tetragonal MgLa₂ (110) (P4/mmm, no. 123) (7.9-Å-thick slab) was studied in hybrid DFT (HSE06), where its work function equals 3.1 eV.

Within DFT (r2SCAN), hexagonal YNiIn (10-10) (P-62m, no. 189) (19.1-Å-thick slab) is found to have a work function of 3.3 eV.

rhombohedral Sc₄Pd₂Al (0001) (R-3m, no. 166) (14.7-Å-thick slab) was studied in DFT (LDA), where its work function equals 2.9 eV.

Within hybrid DFT (HSE06), trigonal Ta₄W₅ (10-10) (P-3m1, no. 164) (11.7-Å-thick slab) is found to have a work function of 4.1 eV.

Within vdW-DF, rhombohedral LaIrAl₂ (11-20) (R3m, no. 160) (8.7-Å-thick slab) is found to have a work function of 3.4 eV.

The point defect As_Te in a sheet of Ga₂S₂Te (site fraction 1/12) was studied in rev-vdW-DF2, where its work function equals 5.3 eV.

Within DFT (LDA), orthorhombic MgScGa (001) (Pnma, no. 62) (4.1-Å-thick slab) is found to have a work function of 3.7 eV.

Within DFT (PBEsol), cubic WRu₂Al (110) (Fm-3m, no. 225) (10.7-Å-thick slab) is found to have a work function of 4.8 eV.

orthorhombic Ti₅Pd (100) (Cmmm, no. 65) (8.7-Å-thick slab) was studied in r2SCAN+SOC, where its work function equals 4.2 eV.

A (11-20)-oriented film of NbRuCo (thickness ≈ 8 Å) was studied in hybrid DFT (HSE06), where its work function equals 4.7 eV.

Within DFT (PBEsol), the (11-20) surface of CoNiCu2 (R3m) (3.7 Å film) is found to have a work function of 4.5 eV.

Within GAM, a (110) film of Y3ScIn4 (about 10 Å thick, with Ga for the outermost In) is found to have a work function of 3.4 eV.

tetragonal PdTl₂ (101) (I4/mcm, no. 140) (8.7-Å-thick slab) was studied in DFT (PBEsol), where its work function equals 4.1 eV.

A (10-10)-oriented film of Zr₂NiZn₃ (~9 Å thick, indexed on the ordered crystal's axes, outermost Zn replaced by Hg) was studied in HSE12 (remark: doubtful), where its work function equals 3.8 eV.

A (101)-oriented film of Ta₅W₄Zn (≈13-Å-thick layer, film plane {510} in the underlying cubic frame, outermost Ta exchanged for Nb) was studied in HISS, where its work function equals 3.9 eV.

Within DFT (r2SCAN), tetragonal IrAu₂Zn₅ (100) (I4/mmm, no. 139) (10.0-Å-thick slab) (remark: doubtful: the cells may differ in a second way, such as a distortion that only some of them made, so their differences needn't come from the stated change) is found to have a work function of 4.6 eV.